Computed values

1. NbMoSi in P-62m: r2SCAN density of states within about 0.2 eV of the Fermi level 0.356 states/eV per atom
2. orthorhombic CdBe₃S₃Se in Pmm2, #25, +3% uniaxial strain along [100], other dimensions held: LDA lowest optical phonon at the zone centre (negative if imaginary) 70.99 cm⁻¹